Calculated properties

Compound	Space group	System	Functional	Remark	Result
cobalt monosilicide (CoSi)	P2₁3, cubic	Sb on the Si site	RPBE	not checked against measurements	relative formation energy of Sb (most stable site = 0) under extreme Co-rich conditions, at which a native defect forms at no energy cost 0.00 eV; relative formation energy of Sb (most stable site = 0) under extreme Si-rich conditions, at which a native defect forms at no energy cost 0.00 eV; formation energy relative to the most stable Sb site, at the midpoint of the chemical potential range 0.00 eV
cobalt disilicide (CoSi₂)	Fm3̄m, cubic	Sb on the Co site	RPBE	not checked against measurements	relative formation energy of Sb (most stable site = 0) under extreme Co-rich conditions, at which a native defect forms at no energy cost 1.74 eV; relative formation energy of Sb (most stable site = 0) under extreme Si-rich conditions, at which a native defect forms at no energy cost 0.38 eV; formation energy relative to the most stable Sb site, at the midpoint of the chemical potential range 1.06 eV
ruthenium aluminide (RuAl)	Pm3̄m, cubic	Sb on the Ru site	RPBE	not checked against measurements; may not be converged with the cell's size	relative formation energy of Sb (most stable site = 0) under extreme Ru-rich conditions, at which a native defect forms at no energy cost 2.43 eV; relative formation energy of Sb (most stable site = 0) under extreme Al-rich conditions, at which a native defect forms at no energy cost 0.35 eV; formation energy relative to the most stable Sb site, at the midpoint of the chemical potential range 1.39 eV
titanium disilicide (TiSi₂)	Fddd, orthorhombic	Sb on the Si site, a < b < c axis setting	GGA-PBEsol	not checked against measurements	relative formation energy of Sb (most stable site = 0) under extreme Ti-rich conditions, at which a native defect forms at no energy cost 0.00 eV; relative formation energy of Sb (most stable site = 0) under extreme Si-rich conditions, at which a native defect forms at no energy cost 0.18 eV; formation energy relative to the most stable Sb site, at the midpoint of the chemical potential range 0.00 eV